DFT results

1. intermetallic GdMg₃ (Pm-3m, no. 221): r²SCAN G 25 GPa, tensile modulus 62 GPa